Calculated properties

Formula & Case & Method & Remark & Molecular ΔE$_{ads}$ (negative for binding) [eV] \\
\hline
OH-terminated amorphous TiO$_2$ (4.1 OH nm⁻²) & tetrakis(dimethylamido)molybdenum adsorbed, lateral cell area: 1.46 nm² & optB88-vdW//r2SCAN+rVV10 & not checked against measurements; an electron probably moves on adsorption; one patch of a glass that a learned potential made & -2.40 \\
amorphous SiO2 with 4.1 OH per nm² & triethylaluminium adsorbed, 1.45 nm² cell & rev-vdW-DF2//r2SCAN+rVV10 & not checked against measurements; one patch of a glass that a learned potential made; the slab has a lower form & -1.03 \\
amorphous Si3N4 with 4.3 NH2 and 4.3 NH per nm² & Mo(CO)6 adsorbed on a full inhibitor layer of butylamine (bound by BuNH2 → C4H11N*; 1.7 per nm²), less one molecule per cell,, 1.16 nm² cell & optB88-vdW//r2SCAN+rVV10 & not checked against measurements; one patch of a glass that a learned potential made; the slab has a lower form & -0.77 \\
OH-terminated amorphous Al$_2$O$_3$ (7.2 OH nm⁻²) & H2O adsorbed on a full inhibitor layer of (dimethylamino)trimethylsilane (bound by SiMe3(NMe2) + H* → SiC3H9* + C2H7N; 2.7 per nm²), lateral cell area: 1.11 nm² & r2SCAN+rVV10 & this method missed its lab check on layers' densities and losses; one patch of a glass that a learned potential made; the slab has a lower form & -0.91 \\